rSCAN run on cubic Ir2ZnGa (Fm-3m, cubic) finished: volume per atom = 13.7 Å3/atom
r²SCAN run on Mg2FeH6 (Fm-3m), at 5 GPa (remark: doubtful) finished: directional harmonic mean hole mass ⟨1/m_h*⟩⁻¹ = 6.982 mₑ
r²SCAN run on rhombohedral BaCaBiTaO6 (R3, rhombohedral) (remark: doubtful) finished: electron band mass = 1.17 mₑ
r²SCAN run on Ag5Pd (R32), on the lattice of Ag5In finished: N(E) within ~0.2 eV of E_F = 0.275 states/eV per atom
MS0 run on tetragonal CaAg2Se2 (I4/mmm, tetragonal), with the lattice vectors of SrAg2Se2 finished: strong-absorption onset (α = 10 μm⁻¹) = 1.706 eV, reflectance R at λ = 589 nm = 33.46 %, optical constant n at 589 nm = 3.323, extinction coefficient at 589 nm = 1.135, optical constant n at 193 nm = 1.995, extinction coefficient at 193 nm = 1.818
PBEsol run on BaSrWMoO8 (I-4) (remark: without LO-TO splitting) finished: ω_max(Γ) = 922 cm-1
optB88-vdW run on orthorhombic TaAlSi (Fdd2, orthorhombic) finished: volume per atom = 15.7 Å3/atom
HSE06 run on hexagonal LaPdSi (P-6m2, hexagonal), ε_[1-100] = +1.2%, uniaxial finished: volume per atom = 22.5 Å3/atom